Calculated properties

At the r²SCAN level, orthorhombic NbWB (Cmcm) shows a density of 12.33 g/cm³, an energy above competing phases of 18 meV/atom, a cohesive energy of 7.42 eV/atom and a states at Fermi level of 0.30 per eV per atom.
According to r²SCAN, orthorhombic ordered Ta$_{0.25}$Nb$_{0.75}$C (Cmmm) has a density of 9.39 g/cm³, an energy above competing phases of 13 meV/atom, a cohesive energy of 7.87 eV/atom and a states at Fermi level of 0.33 per eV per atom.
At the LDA level, hexagonal Zr$_{4}$AlC$_{3}$ (P6$_{3}$/mmc) shows a density of 6.07 g/cm³, an energy above competing phases of 8 meV/atom and a states at Fermi level of 0.21 per eV per atom.
According to r²SCAN, orthorhombic Sc$_{5}$Ni$_{4}$Ge$_{6}$ (Immm) has a density of 6.14 g/cm³, an energy above competing phases of 8 meV/atom, a cohesive energy of 4.93 eV/atom and a states at Fermi level of 0.29 per eV per atom.
At the r²SCAN level, orthorhombic FePt$_{5}$ (Cmmm) shows a density of 19.16 g/cm³, an energy above competing phases of -3 meV/atom, a cohesive energy of 5.73 eV/atom and a states at Fermi level of 0.71 per eV per atom.
According to r²SCAN, triclinic GaHf$_{27}$Zr$_{26}$N$_{54}$ (P$\bar{1}$) has a density of 10.44 g/cm³, an energy above competing phases of 67 meV/atom, a cohesive energy of 7.26 eV/atom and a states at Fermi level of 0.30 per eV per atom.
According to r²SCAN, YGe64 (P-43m) has a density of 5.24 g/cm³, an energy above competing phases of 65 meV/atom, a cohesive energy of 3.85 eV/atom and a states at Fermi level of 0.26 per eV per atom.
According to r²SCAN, cubic TiFeBe$_{2}$ (Fm$\bar{3}$m) has a density of 4.63 g/cm³, an energy above competing phases of 166 meV/atom, a cohesive energy of 4.35 eV/atom and a states at Fermi level of 0.37 per eV per atom.